Simulation summary

CH3CH2I(a) → C2H5(a) + I(a) on the Mo(110) surface with a preadsorbed oxygen density of 10.7 atoms/nm², surface cell area 1.12 nm² by harmonic transition-state theory on RPBE//rev-vdW-DF2 (remark: the layer has a lower arrangement that the search missed; the barrier may be too high, as the path starts above the reactants' lowest state; the layer rearranges into a higher form than its reference, and a lower one may exist) -> log10(k_1/s⁻¹), forward step, T = 200 °C 0.6, log10(k_1/s⁻¹), forward step, T = 300 °C 2.9, log10(k_1/s⁻¹), forward step, T = 400 °C 4.4, log10(k_rev/s⁻¹) at 300 °C, per site at unit coverages -4.9
CF2CCHC(CF2)OH* → CF2CCHC(CF2)O* + H* on θ-CuAl2(101) (Al/Cu-terminated) by harmonic transition-state theory on rev-vdW-DF2 (remark: this method missed its lab check on barriers) -> log10(k_1/s⁻¹), forward step, T = 200 °C 9.0, log10(k_1/s⁻¹), forward step, T = 300 °C 9.7, log10(k_1/s⁻¹), forward step, T = 400 °C 10.2, log10(k_rev/s⁻¹) at 300 °C, per site at unit coverages 0.9, log10 of the reactive sticking coefficient at 300 °C 0.0